Calculated properties

crystal, space group, system, theory, result
Pd3Sn, Pmmn, on the lattice of Ag3Sn, rev-vdW-DF2, DOS within ~0.2 eV of EF 0.448 states/eV per atom
Ti2FeB6, No. 166, -, PBEsol, DOS within ~0.2 eV of EF 0.489 states/eV per atom; spin polarisation of the electronic states near the Fermi level 12.82 %; arithmetic mean of the Voigt and Reuss shear moduli 201.0 GPa; isotropic Young's modulus in the Voigt–Reuss–Hill (VRH) scheme 476.3 GPa; C11 596.5 GPa; C12 118.9 GPa